Calculated properties

trigonal In6TeSe2S3 (space group No. 156), uniaxial [11-20] strain of -3%, laterally clamped / HSE06+D3 / calculated VBM–CBM gap: 0.56 eV
tetragonal Zn2CoFeMn8 (space group No. 139) / PBEsol (remark: not the ground state; doubtful) / shear sound speed (polycrystalline): 3.606 km s⁻¹ / Debye temperature ΘD from the average sound velocity: 534.1 K
trigonal Sn3TiS7Te (space group No. 156) / optB88-vdW / calculated VBM–CBM gap: 0.00 eV
TiPtS3Te (space group P3m1) / r2SCAN+rVV10 / unit-cell parameter a: 3.607 Å / unit cell dimension c: 11.30 Å / density: 6.084 g/cm3 / average nearest-neighbor distance: 2.480 Å